Calculated properties

We ran r2SCAN on BeCu2SnSe3S (space group P1) and found that its hole effective mass (harmonic mean over directions) is 0.357 m₀, its highest Γ-point phonon frequency of the simulation cell is 490.9 cm⁻¹ and its BeCu$_{2}$SnSe$_{4}$–BeCu$_{2}$SnS$_{4}$ mixing energy (I$\bar{4}$ endmembers as reference) is 3.262 meV atom⁻¹. When CuInSiTe3Se (space group P1) is calculated with r2SCAN, the hole effective mass (harmonic mean over directions) is 0.281 m₀. When GaBrI2 (space group Cm) is calculated with BEEF-vdW (remark: doubtful), the hole effective mass (harmonic mean over directions) is 1.240 m₀. When tetragonal Be$_{2}$CuInTe$_{4}$ (beryllium copper indium telluride) (space group No. 121) is calculated with r2SCAN, the hole effective mass (harmonic mean over directions) is 0.266 m₀.